rhombohedral GaZr₂C (R3̄m) by vdW-DF3-opt1 -> volume 16.5 Å³ per atom
cubic La₂MgSr (Fm3̄m) by hybrid DFT (HSE06) -> volume 37.5 Å³ per atom
rhombohedral Al₃CoTa₂ (R3̄m), 7.5 GPa by r2SCAN+rVV10 -> volume 13.9 Å³ per atom
monoclinic PbSi₄O₉ (C2) by vdW-DF2 -> volume 11.9 Å³ per atom